With SevenNet-0+D3(BJ) (machine-learned potential), we obtain for BaSrCuAsO [Pm] (Pm order with 64% unlike pairs) (remark: doubtful: a label or description may not fit the structure that was computed) an E_rel (reference: Pm ordering, 57% unlike pairs) of 11.03 meV atom⁻¹.